formula  symmetry  system  method  remark  result  measured
Sr2RuFeO6  #139  -  PBE+U  -  heat of formation -2.3 eV per atom  -
HfNbN2  #123  -  RPBE  -  volume 12 Å^3/atom  -
lutetium orthoniobate (LuNbO4)  #65  -  SevenNet-0 (machine-learned potential)  without LO-TO splitting  highest phonon wavenumber at q = 0 (without LO–TO splitting) 744 cm⁻¹  -
ordered Sn0.25Ge0.75O2  #65  -4.5% uniaxial strain parallel to [001]  PET-MAD-S 1.6 (machine-learned potential)  -  total energy per atom referenced to zero strain 28.95 meV per atom; uniaxial stress σ (positive in tension) -21.32 GPa  -
zinc-blende ZnS  F-43m  +1.6% biaxial strain in the (001) plane  GLLB-SC  -  directionally averaged hole effective mass (harmonic mean) 0.411 mₑ  unstrained ZnS (zincblende, F-43m): hole mass = 0.59 m_e (300 K)
ordered PbS0.2Te0.8  #139  at 2 gigapascals  GFN1-xTB (tight binding)  -  volume 28 Å^3/atom  -
Na2TaNbO6  #146  under +2.25% shear between [1-100] and [0001]  GGA-PBEsol  -  total energy per atom referenced to zero strain 0.554 meV per atom; shear stress 0.601 GPa  -
CdZn3SeTe3  #25  -  MACE-MPA-0 (machine-learned potential)  -  compression modulus 45 GPa  -